Calculated properties

Within HSE06@PBE, a 2D slab of WMoS$_{4}$ (+1.5% biaxial strain in its plane) is found to have a calculated minimum vertical band gap of 2.109 eV.

Within PBEsol, HfSnSi$_{2}$O$_{8}$ in #119 is found to have a calculated minimum vertical band gap of 2.869 eV.